Mg(NO3)2 (I-42d, #122) by DFT (PBE) => ρ 1.77 g/cc, decomposition energy (negative if stable) 22 meV atom⁻¹, cohesive energy 4.29 eV per atom; vs measured: Mg(NO3)2 (cubic, Pa-3): density = 2.3 g/cm³ (298 K)
YCo3 (R-3m, #166) by DFT (r2SCAN) => ρ 7.51 g/cc, decomposition energy (negative if stable) 42 meV atom⁻¹, cohesive energy 4.66 eV per atom, density of states at the Fermi energy 0.88 per eV per atom